Simulation summary

With PBEsol, we obtain for tetragonal Fe2Co3Pt5 [P4/mmm, tetragonal] a lattice constant a of 2.671 Å and a cell parameter along the c axis of 18.43 Å.
Calculations on neutral antisite copper on the aluminum sublattice (CuAl) in hexagonal YCu3Al2 [P6/mmm, hexagonal] (relative to the pure elements, supercell of 36 atoms) with PBEsol yield a formation energy of 0.63 eV.
Calculations on a 2D slab of tetragonal CrPO5 [P4/n, tetragonal] (2 layers thick) with HISS yield an electron affinity χ of 5.53 eV.
With HSE06, we obtain for the (11-20) facet of rhombohedral Pb3SnO6 [R-3, rhombohedral] (8.9 Å slab) (remark: doubtful: the cells may differ in a second way, such as a distortion that only some of them made, so their differences needn't come from the stated change) a valence band maximum below the vacuum level of 6.11 eV.
Calculations on monoclinic Y6CSe3S2 [C2/m, monoclinic] with LDA (remark: doubtful: it includes the strain energy of another functional's geometry) yield a heat of formation of -1.93 eV atom⁻¹.
With AM05, we obtain for monoclinic WAl4 [Cm, monoclinic] a N(E) within ~0.4 eV of EF of 0.334 states/eV per atom.
With HISS, we obtain for the (001) facet of monoclinic Sc2Zr3Ni2 [C2/m, monoclinic] (15.0 Å slab) an electron work function of 3.23 eV.
With HSE06, we obtain for a calcium substitutional on strontium (CaSr) in monoclinic SrPdIn4 [P21/m, monoclinic] (on 1 of 4 sublattice sites) a substitution energy E_sub of 0.14 eV.
Calculations on a sheet of SrPb2O2Cl2 [C2/m] (1 layer) with r2SCAN yield an electron affinity χ of 2.85 eV.
Calculations on a neutral sulfur vacancy (VS) (site 2 of 8) in monoclinic BePbZn6S8 [Cm, monoclinic] (relative to the pure elements, supercell of 32 atoms) with PET-MAD-S 1.6+D3(BJ) (machine-learned potential) yield a formation energy of 3.78 eV.
With SevenNet-l3i5 (machine-learned potential), we obtain for NbVO4 [Pmc21] a volume per atom of 12.9 A^3/atom.
With rVV10, we obtain for a sheet of ThNAt [P4/nmm] (2 layers) a calculated E_gap of 2.51 eV.
Calculations on N substituting for O (next to 1 Ir) in La2IrO5 [I-4] (1 in 20) with HSEsol yield a N(E) within ~0.4 eV of EF of 0.028 states/eV per atom, a spin polarization near the Fermi level of -35.15 %, a net μ_spin per cell of 1 μ_B and a largest single-site spin moment (m_max) of 1.383 μ_B.
With r2SCAN, we obtain for rhombohedral MgCd2HgTe4 [R3m, rhombohedral] a heat of formation of -0.60 eV atom⁻¹.
With optPBE-vdW, we obtain for a tungsten substitutional on iron (WFe) (15-fold site) in η-Fe5Si3 (on 1 of 20 sublattice sites) a N(E) within ~0.4 eV of EF of 0.880 states/eV per atom, a spin polarization near the Fermi level of -26.37 %, a net μ_spin per cell of 25.23 μ_B and a largest single-site spin moment (m_max) of 1.774 μ_B.
With HSE06, we obtain for trigonal Ti3TaNb2Ru6 [P-3m1, trigonal] a N(E) within ~0.4 eV of EF of 0.753 states/eV per atom.
Calculations on RhAgP2O8 [C2/m] with HSE06 yield a largest single-site spin moment (m_max) of 0.582 μ_B.
With HSE12s, we obtain for neutral antisite silver on the platinum sublattice (AgPt) (next to 12 Pt) in cubic Pt7Ag [Fm-3m, cubic] (32-atom supercell) a N(E) within ~0.4 eV of EF of 0.841 states/eV per atom.
Calculations on a titanium substitutional on zirconium (TiZr) in monoclinic ScHfZr2N [P2/m, monoclinic] (on 1 of 12 sublattice sites) with HSE06 yield a N(E) within ~0.4 eV of EF of 0.689 states/eV per atom.
With r2SCAN, we obtain for a zinc substitutional on copper (ZnCu) in delafossite ScCuO2 [R-3m, rhombohedral] (on 1 of 7 sublattice sites) a lattice constant a of 3.206 Å, a cell parameter along the c axis of 17.22 Å, a ⟨d⟩ from the doped site to its 2 NNs of 1.965 Å and a ΔV_atom/V_atom of 0.446 %.
Calculations on the (010) facet of orthorhombic Pd3Cu2In [Cmmm, orthorhombic] (6.2 Å slab) with r2SCAN yield an electron work function of 4.66 eV.
Calculations on a neutral sulfur vacancy (VS) (site 4 of 8) in trigonal HfSnS4 [P3m1, trigonal] (relative to the pure elements, supercell of 48 atoms) with PET-MAD-S 1.6+D3(BJ) (machine-learned potential) yield a formation energy of 2.18 eV.
Calculations on the (101) facet of tetragonal W4Rh5Zn [P4/mmm, tetragonal] (10.9 Å slab) with AM05 yield an electron work function of 3.98 eV.
With PET-OMAD-S (machine-learned potential), we obtain for Y substituting for Hf (site 3 of 3) in Hf5TiC6 [P4/mmm] (1 in 20) a substitution energy E_sub of 2.44 eV.
With r2SCAN, we obtain for a neutral O interstitial in PtCu3 [Pm-3m] (32-atom cell) a N(E) within ~0.4 eV of EF of 0.382 states/eV per atom.
With HSE06, we obtain for monoclinic Ba3Sr3Sn2Te8 [Pm, monoclinic] a heat of formation of -1.53 eV atom⁻¹.
With SevenNet-l3i5 (machine-learned potential), we obtain for the (010) surface of BaPtBi3 [Pmn21] (13.1 Å film) a γ_surf of 0.16 J m-2.
With HSE06, we obtain for the (001) facet of cubic YPo [Fm-3m, cubic] (12.5 Å slab) a N(E) within ~0.2 eV of EF of 0.571 states/eV per atom.
With PBEsol, we obtain for a strontium substitutional on potassium (SrK) in orthorhombic K2Te3 [Pnma, orthorhombic] (on 1 of 16 sublattice sites) a substitution energy E_sub of -1.14 eV.
With SG4, we obtain for the (10-10) facet of hexagonal Sc3Pt2Ag3 [P-62m, hexagonal] (12.5 Å slab) (remark: doubtful: it includes the strain energy of another functional's geometry) a γ_surf of 1.86 J m-2.
Calculations on a neutral Zn-on-Pt antisite in ScPt2Zn3 [P6/mmm] (36-atom cell) with PBEsol yield a N(E) within ~0.4 eV of EF of 0.486 states/eV per atom.
Calculations on the (11-20) facet of rhombohedral TlO3Cl [R3m, rhombohedral] (8.9 Å slab) with LDA yield a γ_surf of 0.34 J m-2.